formula, system, functional, remark, result
amorphous Al2O3 with 7.2 OH per nm², surface O atom (bonded to H and Al; accepting an H bond from O; 0.5 Å below the surface's top heavy atom), r²SCAN+rVV10, "one small patch, and a learned potential made the glass; the surface is metastable, as it has a lower form", r(O-H) 0.96 Å; r(O-Al) 1.74 Å; H···A distance as acceptor A in O–H···A 1.89 Å
(101) face of alpha-cristobalite SiO2 carrying 4.9 hydroxyls per square nanometre as single silanols, "surface O atom (bonded to H and Si, and to Mg of the adsorbate; level with the adsorbate-free surface's top heavy atom) beside the adsorbed product of the step O-Mg(C5H5)* + H2O → O-Mg(OH)* + CpH (earlier: MgCp2 binds at O-H and loses Cp as CpH), coverage 0.61 × 10¹⁴ cm⁻²", r²SCAN+rVV10, the product may have lower forms, r(O-H) 0.97 Å; r(O-Si) 1.67 Å; O(surface)-Mg(adsorbate) bond distance 2.08 Å
amorphous HfO2 with 6.7 OH per nm², "surface O atom (bonded to H and 3 Hf; 2.5 Å below the adsorbate-free surface's top heavy atom) beside reacted MeSO3H (split into CH3O3S (on Hf) and H (on O)), coverage 0.84 per nm²", r²SCAN+rVV10, "one small patch, and a learned potential made the glass; other products may be lower", r(O-H) 0.97 Å; shortest O–Hf bond length 2.30 Å; longest O–Hf bond 2.46 Å
OH-terminated amorphous InGaZnO4 (6.9 OH nm⁻²), "surface O atom (bonded to H and Ga, and to Ta of the adsorbate; 0.3 Å below the adsorbate-free surface's top heavy atom) beside the adsorbed product of the step O-TaCl4* + H2O → O-TaCl3(OH)* + HCl (earlier: TaCl5 binds at O-H and loses Cl as HCl), coverage 0.86 × 10¹⁴ cm⁻²", r²SCAN+rVV10, "one small patch, and a learned potential made the glass; the surface is metastable, as it has a lower form; the product may have lower forms", r(O-H) 0.97 Å; r(O-Ga) 1.89 Å; O(surface)-Ta(adsorbate) bond distance 2.18 Å